Simulation summary

We ran r2SCAN+rVV10 with HSE06 band edges on Li_Zn in Mg₄ZnSe₅ in R3m (remark: further charges may be stable) and found that its emission width at 300 K (electron capture at charge 0) is 0.45 eV.
When a statistically disordered mixed crystal of HgTe₁₋ₓSₓ (x = 0.514) in F-43m is calculated with r2SCAN+rVV10, the mixing energy is 19.6 meV/atom, the interaction parameter is 0.157 eV per shared site, the density is 7.82 g/cm³ and the volume above Vegard's law is -0.6 %.
When the (110) face of LiNO₃·3H₂O in Cmcm (terminated by H over OH) is calculated with r2SCAN+rVV10, the filled surface states above valence top is 0.14 eV and the tensile surface stress averaged over directions is 0.0 N/m.
We ran DD-RSH-CAM on Ba_Au in Ba₄AgAuO₆ in Cmcm and found that its transition level above valence band (0/-1) is 1.40 eV and its transition level below conduction band (0/-1) is 2.54 eV.
We ran r2SCAN on a neutral Ba vacancy in NiAs-type BaO in P63/mmc (Ba-rich) and found that its formation energy is 6.9 eV.
We ran r2SCAN on a dilute Y solute on Ta's site in delta-TaN in Fm-3m and found that its heat of solution at saturation is -1.01 eV and its change of volume is 10.4 Å³ per solute atom.
We ran r2SCAN on the (010) face of CaAl₂O₄ (monocalcium aluminate) in P2₁/m (terminated by CaAl₂O₄ over CaAl₂O₄, from the bulk band edges) and found that its electron affinity is -0.1 eV.
We ran HSE06 on a random alloy of Sr2Co0.5Ca0.5WO6 in P-1 and found that its calculated band gap is 3.6 eV.
When the Al_Hf-Ti_Hf complex in monoclinic hafnia in P2₁/c is calculated with HSE06 (remark: the host may rearrange around Al_Hf–Ti_Hf(+1)), the transition level above valence band (+1/0) is 0.56 eV and the transition level below conduction band (+1/0) is 5.13 eV.
When P_Si in Ac₃Si₂S₈I in C2/c is calculated with r2SCAN+rVV10 with HSE06 band edges (remark: further charges may be stable), the emission width at 300 K (hole capture at charge -1) is 0.61 eV.
We ran HSE06 on F_S in CuAlSeS in I2₁2₁2₁ and found that its transition level above valence band (+1/-1) is 1.92 eV and its transition level below conduction band (+1/-1) is 0.71 eV.
We ran r2SCAN on the (210) face of Ca₃ZnO₄ in P4/mmm (terminated by Ca₂O₂ over CaZnO₂ and, on the other side, terminated by CaZnO₂ over Ca₂O₂) and found that its mean surface energy is 0.93 J/m², its filled surface states above valence top is 0.18 eV, its empty surface states below conduction bottom is 0.47 eV and its mean tensile surface stress averaged over directions is 0.3 N/m.